Calculated properties

compound	symmetry	case	method	remark	ΔE_sub [eV]
chalcopyrite cadmium silicon phosphide	-	nitrogen at the phosphorus position (N_P), on 1 of 16 sublattice sites	SCAN	doubtful: it includes the strain energy of another functional's geometry	0.01
monoclinic As3Cd2PSi2	#5	germanium at the phosphorus position (Ge_P), on 1 of 4 sublattice sites	PET-OMat-S+D3(BJ) (machine-learned potential)	-	1.07
antiferrodistortive strontium titanate	-	iridium at the strontium position (Ir_Sr), on 1 of 8 sublattice sites	DFT (PBEsol)	-	11.11
orthorhombic Co2Ga2Y	#67	zirconium at the yttrium position (Zr_Y), on 1 of 6 sublattice sites	MACE-MPA-0 (machine-learned potential)	-	0.55
2H-NbS2	P63/mmc	Pd substituting for Nb, 1 in 8	rev-vdW-DF2	-	2.97
calcite-type iron borate	-	cobalt at the iron position (Co_Fe), on 1 of 8 sublattice sites	AM05	doubtful: it includes the strain energy of another functional's geometry	1.43
hexagonal Nb3Te4	#176	indium at the niobium position (In_Nb), on 1 of 18 sublattice sites	DFT (r2SCAN)	doubtful	1.93
YZrGe	I4/mmm	Al substituting for Ge, 1 in 10	DFT (PBEsol)	-	1.55
A15 IrNb3	-	rhenium at the niobium position (Re_Nb), on 1 of 24 sublattice sites	r²SCAN-L	doubtful: it includes the strain energy of another functional's geometry	0.50
monoclinic Sb5SeY6	#12	silicon at the antimony position (Si_Sb) (site 2 of 3), on 1 of 15 sublattice sites	DFT (r2SCAN)	-	1.13
NaCd4As3	R-3m	In substituting for Cd (4-fold site), 1 in 16	DFT (PBEsol)	-	0.23
TiWP2	P-3m1	Mo substituting for W, 1 in 9	hybrid DFT (HSE06)	-	-0.46
hexagonal SnYZn	#194	lanthanum at the yttrium position (La_Y) (next to 6 Zn), on 1 of 12 sublattice sites	rev-vdW-DF2	doubtful: it includes the strain energy of another functional's geometry	0.05
monoclinic NiSe6V2	#12	sulfur at the selenium position (S_Se) (site 2 of 3), on 1 of 18 sublattice sites	rVV10	-	-0.50
AgMnSe2	R3m	Mg substituting for Mn, 1 in 7	hybrid DFT (HSE06)	not the ground state; doubtful: it includes the strain energy of another functional's geometry	-0.74
BaNiSnGe2	I4mm	Pt substituting for Ni, 1 in 5	DFT (r2SCAN)	-	-1.25
chalcopyrite-type zinc tin antimonide	-	chromium at the tin position (Cr_Sn), on 1 of 8 sublattice sites	SevenNet-l3i5+D3(BJ) (machine-learned potential)	-	1.04
thiogallate-type cadmium thioaluminate	-	germanium at the aluminum position (Ge_Al) (site 2 of 2), on 1 of 10 sublattice sites	DFT (PBEsol)	-	2.92
n = 2 Ruddlesden–Popper O7Sr3Ti2	-	silver at the titanium position (Ag_Ti), on 1 of 8 sublattice sites	optB88-vdW	doubtful: it includes the strain energy of another functional's geometry	11.65
Heusler DyPd2Sn	-	indium at the tin position (In_Sn), on 1 of 8 sublattice sites	SevenNet-l3i5 (machine-learned potential)	-	0.21
monoclinic CdC4N2H4Cl2	#12	bromine at the chlorine position (Br_Cl), on 1 of 4 sublattice sites	DFT (PBEsol)	-	0.24
tetragonal Co5Fe9Mn2	#123	gold at the cobalt position (Au_Co) (site 3 of 3), on 1 of 10 sublattice sites	MACE-MPA-0 (machine-learned potential)	-	1.26
Nb2SC MAX phase	P63/mmc	Se substituting for S, 1 in 8	DFT (PBEsol)	-	0.82
trigonal In7Sn2	#162	lead at the tin position (Pb_Sn), on 1 of 6 sublattice sites	MS-PBEl	doubtful: it includes the strain energy of another functional's geometry	0.02